DFT results

Compound  Space group  Case  Functional  Remark  Result
hydroxylated monoclinic ZrO2(-111), with 4.5 bridging OH per nm²  -  B atom (bonded to 3 Cl, and to O of the surface) of intact adsorbed BCl3, coverage 0.75 per nm²  PBEsol ΔSCF on r²SCAN+rVV10 geometries  its lab check passed, but had no case like this; a bond of the surface opens  core-level B 1s binding energy (from the vacuum level of the adsorbate-free surface, calibrated to one measured line) 197.98 eV
amorphous GaZnO_x (Ga/Zn = 1/5)  -  12 Ga atoms, defect-free, quenched sample 6  HSE06 on r²SCAN geometries  such values missed their lab check; a learned potential made the glass  mean size of the quadrupole coupling C_Q of ⁷¹Ga (over all) 14.2 MHz; mean size of the quadrupole coupling C_Q of ⁷¹Ga (over the 8 bonded to 4 O) 14.0 MHz; mean size of the quadrupole coupling C_Q of ⁷¹Ga (over the 4 bonded to 5 O) 14.5 MHz
perovskite (SrZrO3)_8 cell with Al occupying 1 and Ta occupying 1 of the Zr positions  -  lowest arrangement found, stress-free, space group P-1, pseudocubic axes a ≤ b ≤ c  PBEsol on r²SCAN+rVV10 geometries  this method missed its lab check  optical permittivity along a 4.63; optical permittivity along b 4.63; optical permittivity along c 4.65
amorphous GaZnO_x (Ga/Zn = 2/1)  -  O atom (bonded to 3 Ga; 2.82 Å from the defect) at an O vacancy (charge +2; the missing O was bonded to 2 Ga and 1 Zn; nearest metals Ga at 2.0 Å, Ga at 2.4 Å, Zn at 2.9 Å, Ga at 3.0 Å and Zn at 3.7 Å)  r2SCAN meta-GGA  such values missed their lab check; a learned potential made the glass; includes a lasting rearrangement of the glass  quadrupole coupling C_Q of ¹⁷O 6.22 MHz; field-gradient asymmetry η 0.13
C  Fd-3m  Ni on C's site, charge 0, spin 1, about C3v symmetry, nucleus: C with 3 C at 1.51 Å and 1 Ni at 1.77 Å, 1.77 Å from the atom with the most spin  r²SCAN on HSE06 geometries  -  net spin on the atom (in its Voronoi cell) -0.027 electrons
amorphous In-Ga oxide (In:Ga = 2:1)  -  In atom (neighbours O at 2.03, 2.04, 2.08, 2.25 and 2.27 Å; nearest metal In at 3.14 Å; 2.27 Å from the defect) at an O vacancy (charge +2; the missing O was bonded to 4 In; nearest metals In at 2.3 Å, In at 2.3 Å, In at 2.5 Å, In at 2.7 Å and Ga at 3.8 Å)  LAK ΔSCF on r²SCAN geometries  not checked against measurements; a learned potential made the glass; without the cell's charged background, about 0.2 eV higher per unit of positive charge  core-level In 3d binding-energy shift (relative to its element's mean in the defect-free film) 0.25 eV
the reaction SiH3CH3* → CH3* + SiH3* on Si-terminated IrSi(011) (axes b < a < c) precovered with 8.9 CH3 per nm²  -  1.57 nm² cell  harmonic transition-state theory on r²SCAN+rVV10//rev-vdW-DF2  the same calculation in rev-vdW-DF2 missed its lab check on clean surfaces' barriers; the layer rearranges into a lower form than its reference; the layer has a lower arrangement that the search missed; the barrier may be too high, as the path starts above the reactants' lowest state; counts from the reactant's rearranged layer; the top may be too high, as its layer is in a higher form than the reactant's; the barrier may be too low, as DFT didn't follow the whole path  log10 of the forward rate constant in s⁻¹ (200 °C) -18.1; log10 of the forward rate constant in s⁻¹ (300 °C) -12.7; log10 of the forward rate constant in s⁻¹ (400 °C) -8.9
regular O atom near the interface of SiO2 on 4H-SiC(1-100)  -  1.1 Å into the amorphous SiO2 from interface 1, total charge +1, reaction: H in a bond of the channel → H on the interface's O  r2SCAN meta-GGA  one path at one site in one model; not checked against measurements  forward barrier 1.20 eV; reverse barrier 1.94 eV; reaction energy (final less initial state) -0.74 eV
hexagonal gallium(III) nitride  -  Ca_Ga-Mg_Ga associate, charge -1, spin 1/2, about Cs symmetry, nucleus: Ca with 4 N at 2.21 to 2.26 Å, part of the defect, 2.23 Å from the atom with the most spin  PBEsol on HSE06 geometries  -  quadrupole coupling eQVzz/h of ⁴³Ca -1.99 MHz; net spin on the atom (in its Voronoi cell) 0.040 electrons
indium gallium zinc oxide  R3m, rhombohedral  Ba_In  HSE06 hybrid DFT  the host's gap may be too narrow; not checked against measurements  transition level above valence band (+1/-1) 0.82 eV; transition level below conduction band (+1/-1) 2.24 eV
W(CO)6 adsorbate on a bare m-HfO2(001) slab  -  coverage 0.95 per nm², intact  r²SCAN+rVV10  not checked against measurements; the surface is metastable, as it has a lower form; a bond of the surface opens  adsorption energy (negative if bound) -2.34 eV
CpMo(CO)2(allyl)(g) + TiCl4(g) → CpMoCl(CO)2(g) + Ti(CH2CHCH2)Cl3(g)  -  -  PBE0-D3(BJ)//ωB97X-D3(BJ)  not checked against measurements  transition-state enthalpy at 298 K (relative to the separated reactants, singlet path, step 2 of 2) 150.9 kJ/mol